Calculated properties

We ran HSE06 on the Ge_{Si} defect in orthorhombic S2Si (substituted fraction x = 1/16) and found that its computed widest gap near the Fermi level is 3.670 eV and its computed gap between filled and empty levels is 3.670 eV. When sinoite (N2OSi2) is calculated with evGW@r2SCAN, the computed widest gap near the Fermi level is 7.759 eV and the computed gap between filled and empty levels is 7.759 eV. When the Ru_{Re} defect in Cs3O4Re [Imm2, No. 44] (substituted fraction x = 1/4) is calculated with DD-r2SCANH, the computed widest gap near the Fermi level is 3.748 eV, the computed gap between filled and empty levels is 3.748 eV, the net spin moment of the cell is 1 μB and the largest spin moment on one atom is 0.567 μB. When the In_{Sn} defect in AgGaS4Sn [I-4, No. 82] (substituted fraction x = 1/5) is calculated with HSE06, the computed widest gap near the Fermi level is 2.564 eV and the computed gap between filled and empty levels is 0.000 eV. When the Ta_{V} defect in FrN2V [Fd-3m, No. 227] (substituted fraction x = 1/8) is calculated with r2SCAN, the computed widest gap near the Fermi level is 0.851 eV and the computed gap between filled and empty levels is 0.851 eV. When the neutral Va_{Sb} defect (site 2 of 3) in Al2AsIn2Sb3 [Pm, No. 6] (simulation box of 32 atoms) is calculated with HSE06, the computed widest gap near the Fermi level is 0.446 eV and the computed gap between filled and empty levels is 0.000 eV. We ran r2SCAN on the Au_{Cd} defect (site 1 of 2) in ordered Mg0.625Cd0.375S [P-4, No. 81] (substituted fraction x = 1/6) and found that its computed widest gap near the Fermi level is 2.165 eV and its computed gap between filled and empty levels is 0.000 eV. We ran TASK on the Ga_{In} defect in InSSe [P2_1/c, No. 14] (substituted fraction x = 1/8) and found that its computed widest gap near the Fermi level is 2.301 eV and its computed gap between filled and empty levels is 2.301 eV.